At the ωB97M-V/SMD//B3LYP-D4 with no outer waters level, the aqueous conversion of [BiF3(H2O)2] (distorted square pyramidal, singlet) to [BiF3(H2O)] (seesaw, singlet) (balanced by liquid water) (remark: not checked against measurements) shows a standard Gibbs energy change at 25 °C of -1.8 kJ/mol.

At the r2SCAN-D4//PBE0-D3(BJ) level, the gas-phase reaction BH2(iBu) → BH3 + Me2C=CH2 (remark: not checked against measurements) shows a reaction enthalpy at 298 K of 126.1 kJ/mol.

At the r²SCAN level, Hf$_{0.5}$Zr$_{0.5}$O$_2$:Mg (Pca2₁, 3.12% cation-site substitution, 1.56% of O sites vacant for charge balance) ((001) film at -3% biaxial strain, one quasi-random Zr16Hf15MgO63 cell) (remark: not checked against measurements) shows a mean static permittivity (at fixed strain) of 21.7, a static permittivity normal to the film (at fixed strain) of 24.8, a mean optical permittivity of 4.83, a static permittivity along the long axis a (at fixed strain) of 18.5, a static permittivity along b (at fixed strain) of 21.8 and a static permittivity along the polar axis c (at fixed strain) of 24.8.

According to r²SCAN, the $\mathrm{H_{i}}$–$\mathrm{F_{O}}$ complex in o-HfO$_2$ (Pca2$_1$, No. 29) (charge 0, at a 3-fold site of O, C1 symmetry, atom: the defect's H, with 2 Hf, 1 F and 4 O as neighbours) has an on-site force constant (stiffest axis, with all other atoms held) of 9.26 eV/Å², an on-site force constant (middle axis, with all other atoms held) of 5.56 eV/Å², an on-site force constant (softest axis, with all other atoms held) of 4.00 eV/Å² and a harmonic zero-point energy with H less that with D of 69 meV.